{"compound": "chalcopyrite BeSnAs2(114) surface", "method": "r²SCAN", "remark": "may be polar", "E_surf [J/m^2]": 0.92}
{"compound": "MgTeO4", "space_group": "P2/c", "system": "(010) surface", "method": "r²SCAN", "E_ads(H) on an anion [eV]": -0.31}
{"compound": "La2O2Se", "space_group": "P-3m1", "system": "(01-11) surface", "method": "r²SCAN", "E_surf [J/m^2]": 0.56}
{"compound": "wurtzite-derived Mg2SbN3", "method": "r2SCAN+rVV10", "net magnetization [μB per atom]": 0.00}
{"compound": "YWO4", "space_group": "No. 65", "method": "r2SCAN+U", "cell volume per atom [Å3/atom]": 13.1}
{"compound": "TaNi5(100) surface", "space_group": "No. 12", "system": "spin-unpolarized", "method": "r2SCAN+rVV10", "E_surf [J/m^2]": 2.97}
{"compound": "SnSbSe2Cl", "space_group": "No. 62", "method": "r2SCAN+rVV10", "net magnetization [μB per atom]": 0.00}
{"compound": "Ni3Sn4", "space_group": "No. 12", "method": "GGA-PBEsol", "net magnetization [μB per atom]": 0.00}
{"compound": "pseudowollastonite (CaSiO3)", "space_group": "C2/c", "method": "r²SCAN", "depth of the in-gap state of the self-trapped hole [eV]": 2.76, "self-trapping energy EST of a hole [eV]": 1.052}
{"compound": "Co14Ni", "space_group": "P42/mnm", "method": "r²SCAN", "calculated density [g/cm3]": 9.00, "formation energy ΔEcp relative to the most competing phases [meV/atom]": 61, "cohesive energy (E_coh) [eV per atom]": 4.67, "D(EF) [per eV per atom]": 1.05}
{"compound": "Ag2MgGeO4(213) surface", "space_group": "No. 82", "method": "r²SCAN", "remark": "may be polar", "E_surf [J/m^2]": 1.05}
{"compound": "Ca3Rh4Sn4(310) surface", "space_group": "No. 217", "method": "r²SCAN", "remark": "perhaps lowered by a distortion", "E_surf [J/m^2]": 1.09}
{"compound": "Ba2ZnAs2", "space_group": "No. 72", "system": "temperature: 300, doping: 20", "method": "r2SCAN's bands with HSE06's correction to the gap (with spin-orbit coupling)", "theoretical bandgap including spin-orbit coupling (negative if the bands overlap) [eV]": 1.12}
{"compound": "Hf12Sn3MoO32", "space_group": "No. 5", "method": "r²SCAN", "calculated density [g/cm3]": 8.84, "formation energy ΔEcp relative to the most competing phases [meV/atom]": 49, "cohesive energy (E_coh) [eV per atom]": 7.09}
{"compound": "YPdGa2", "space_group": "No. 63", "method": "r²SCAN", "incompressibility [GPa]": 107}
{"compound": "Y6Zn23", "space_group": "No. 225", "method": "r²SCAN", "enthalpy of formation [eV per atom]": -0.36}